First-principles data

When Ca4Au3Sb [I4/mmm] (start: r²SCAN) is calculated with G0W0's levels and their symmetry (from r2SCAN, with HSE06's spin-orbit coupling), the classification margin from one-shot GW is 0.70 eV and the signed inversion gap at the G0W0 level (negative when bands are inverted) is -1.07 eV.

We ran G0W0 from HSE06 with spin-orbit coupling on Bi₂PbSe₄ [R3̄m] (start: HSE06) and found that its classification margin from one-shot GW is 0.07 eV and its signed inversion gap at the G0W0 level (negative when bands are inverted) is 0.07 eV.

When Ge₂Se [Cmcm] (start: HSE06) is calculated with G0W0 from HSE06 with spin-orbit coupling, the classification margin from one-shot GW is 0.29 eV and the signed inversion gap at the G0W0 level (negative when bands are inverted) is -0.29 eV.